CaV2O6 (C2/m), ion: Cu, by: interstitial, directions: 1 by r2SCAN (on a learned potential's structures, which DFT didn't relax again where its forces were small, with any size correction from that potential's own relaxations) (remark: here with no correction for the supercell's size) -> migration barrier for interstitial Cu along the easiest path 0.34 eV
LuRhO3 perovskite by r2SCAN meta-GGA -> density 9.79 g/cm³, energy above competing phases -32 meV/atom, cohesive energy 6.07 eV/atom
Ga5SnSb3Te (P1), (03-1) surface by r2SCAN+rVV10 -> surface energy 0.67 J/m2
Cu3Au-type Pt3Sn (110) surface by r2SCAN meta-GGA -> work function 4.92 eV
ZrSnO4 (Cmmm), Pb_Sn defect by r2SCAN, against HSE06's band edges -> defect's donor level, below the conduction-band bottom 3.63 eV, defect's acceptor level, above the valence-band top 3.18 eV, defect's deepest level, from the nearer band edge 0.71 eV
Ca2AgGa (Amm2) by r2SCAN meta-GGA -> magnetic moment 0.00 μB/atom
Sc3PtCu2 (P-3m1) by r2SCAN meta-GGA -> density 7.36 g/cm³, energy above competing phases 0 meV/atom, cohesive energy 4.91 eV/atom, states at Fermi level 0.61 per eV per atom
Ta2V3C4 (C2/m), P_i defect by r2SCAN meta-GGA (remark: with one C atom pushed out of its site) -> volume that one added P atom takes up 14.9 Å³
Sr3Ga2O6 (I4/mmm) by HSEsol -> volume 13.2 Å³/atom
Rh7TaSe36Cl24 (P1) by HSE06 hybrid DFT -> theoretical least direct gap 1.15 eV
Cr3Ni12Zn (P4/mmm) by r2SCAN meta-GGA -> density 8.76 g/cm³, energy above competing phases 15 meV/atom, cohesive energy 4.25 eV/atom, states at Fermi level 0.94 per eV per atom
TlPaO3 (100) surface (Pm-3m) by r2SCAN meta-GGA -> ionization potential 5.52 eV
thulium pentaphosphide (TmP5) (P21/m) by r2SCAN+rVV10 -> density 4.56 g/cm³, energy above competing phases -17 meV/atom
HfTe4 (102) surface (P21/m) by r2SCAN+rVV10 (remark: perhaps lowered by a distortion) -> surface energy 0.23 J/m2
ScSe2Br (P21/m) by vdW-DF-cx -> volume 24.4 Å³/atom
CuNb4Se8 (P63/mmc) by r2SCAN+rVV10 -> magnetic moment 0.00 μB/atom
Zr3Pt4Sb4 (110) surface (I-42m) by r2SCAN meta-GGA (remark: may be polar) -> surface energy 1.46 J/m2
C40 niobium disilicide by r2SCAN meta-GGA -> mean energy of a set of vacancies 2.46 eV
BaSr3Ti4O12 (R3m), (10-10) surface by r2SCAN+rVV10 (remark: from the mean of two faces 0.4 eV apart) -> semilocal ionisation energy 6.46 eV, semilocal electron affinity 4.04 eV
PdAu7 (110) surface (Fm-3m) by r2SCAN+rVV10 -> work function 5.13 eV
zinc telluride (ZnTe) (F-43m) by the study of doping limits (r2SCAN+rVV10, against HSE06's band edges) -> p-type doping limit above the valence-band top -0.62 eV, n-type doping limit below the conduction-band bottom 0.52 eV
A15 Nb3Si (321) surface (Pm-3n) by r2SCAN meta-GGA -> surface energy 2.21 J/m2
pseudobrookite ferric titanate by r2SCAN+U+rVV10 -> density 4.37 g/cm³, energy above competing phases 42 meV/atom [experiment: density = 4.406 g/cm³ (pseudobrookite, X-ray)]
CaB2C6 (Fmm2) by an optimally tuned hybrid -> theoretical band gap 0.99 eV